Computed values

At the DFT-HSE06 level, the strontium iron oxide SrFe2O4 [Imma, No. 74] shows a calculated direct band gap of 2.567 eV, a G_Hill of 62.43 GPa, a Hill Young's modulus E_H of 163.8 GPa, a highest spin moment of any atom of 4.056 Bohr magnetons, a Poisson's ratio ν_H in the Hill approximation of 0.312 and a speed of sound (longitudinal, polycrystalline) of 6.817 km/s.

According to DFT-r2SCAN, niobium(II) oxide [I-4m2, No. 119] has a mass density of 7.175 g cm⁻³, an average nearest-neighbor distance of 2.132 Å and a ⟨d⟩ from the Nb site to its 4 NNs of 2.132 Å. Measurements on NbO (cubic, Pm-3m) find a density of 7.3 g/cm³ (theoretical density).

At the DFT-r2SCAN level, the tantalum tungsten telluride Ta4WTe10 [R3m, No. 160] shows a calculated VBM–CBM gap of 0.0 eV.

According to HSEsol, Pt7Pd intermetallic [Fm-3m, No. 225] has a calculated VBM–CBM gap of 0.0 eV.

According to EAM (force field), TiCo2Al5 intermetallic [I4/mmm, No. 139] (remark: doubtful: it relaxed to a cell whose proportions differ from the given one's by over 8%) has a lowest zone-center optical phonon frequency (negative if imaginary) of 123.1 cm⁻¹.

At the DFT (LDA) level, Pd7Ni3 intermetallic [C2/m, No. 12] shows a net spin moment of 0.5 μB/atom.

According to DFT-PBEsol, zirconium monogermanide [P6_3/mmc, No. 194] (NiAs-type starting geometry) has an enthalpy of formation of -0.6 eV per atom.

According to DFT-PBEsol, thallium arsenic selenide [R3m, No. 160] (+1.5% axial strain in the [1-100] direction) (remark: without LO-TO splitting) has a maximum zone-center phonon frequency (no LO-TO splitting) of 233 cm⁻¹.

According to DFT-r2SCAN, TaMnCo2 intermetallic [P4/mmm, No. 123] (↑↑↓ spin order) has a net spin moment of 0.2 μB/atom.

At the SevenNet-0 (machine-learned potential) level, WCo2Ni intermetallic [P4/mmm, No. 123] (+2.4% axial strain in the [001] direction) shows an E_strain of 3.423 meV/atom and a uniaxial stress (+ tensile, − compressive) of 3.908 GPa.

At the DFT-r2SCAN level, Y2Ga4AlInN8 [Amm2] shows an absorption edge at α = 10 μm⁻¹ of 3.292 eV, a reflectance at 589 nm of 22.17 %, an optical constant n at 589 nm of 2.773, an optical extinction coefficient at a wavelength of 589 nm of 0.127, an optical constant n at 193 nm of 2.329 and an optical extinction coefficient at a wavelength of 193 nm of 1.644.

According to N12, the strontium tin oxide Sr6SnO8 [Fm-3m, No. 225] has a C44 of 52.45 GPa, a Poisson's ratio ν_H in the Hill approximation of 0.248, a speed of sound (longitudinal, polycrystalline) of 5.727 km/s, a polycrystalline transverse sound velocity of 3.313 km/s and an elastic Debye temperature θ_D of 425.4 K.